DFT results

Within r²SCAN, Ga$_{3}$P$_{2}$As (P3m1) (remark: doubtful: it includes the strain energy of another functional's geometry) is found to have a formation energy of -0.48 eV atom⁻¹. Within PBEsol, LaRbAsCl (R3m) is found to have a formation energy of -1.48 eV atom⁻¹. PbSi3Ge4 (P3m1) was studied in PET-MAD-S 1.6 (machine-learned potential), where its formation energy equals 0.14 eV atom⁻¹. Within PBE, ReMoTe$_{4}$ (P$\bar{3}$m1) (remark: doubtful: it includes the strain energy of another functional's geometry) is found to have a formation energy of 0.10 eV atom⁻¹.